{"formula": "amorphous SiO2 surface with a coverage of 4.1 OH/nm²", "case": "etch step (*O)Si(OH)3 + H2O(g) + H2O(g) → *OH + H2O(g) + Si(OH)4(g) (H2O breaking the last Si-O back bond, with a second H2O as the proton's relay; once the site has reacted with 2 H2O), surface Si with pre-reaction bonds to O of 1.62, 1.63, 1.63 and 1.63 Å, of which the 1.63 Å one breaks, lateral cell area 1.45 nm²", "xc": "transition-state theory on HSE06-D3(BJ)//r2SCAN+rVV10 with a ωB97M-V cluster correction", "remark": "r2SCAN+rVV10 missed its lab check on barriers; one patch of a glass that a learned potential made; one site of one small amorphous model; the products lie above the transition state; the saddle may be that of another motion; the surface is metastable, as it has a lower form", "log10 of the rate constant of crossing the barrier in s⁻¹ (from the adsorbed state, 25 °C)": -18.3, "log10 of the rate constant of crossing the barrier in s⁻¹ (from the adsorbed state, 250 °C)": -5.6, "log10 of the rate constant of crossing the barrier in s⁻¹ (from the adsorbed state, 600 °C)": 1.1}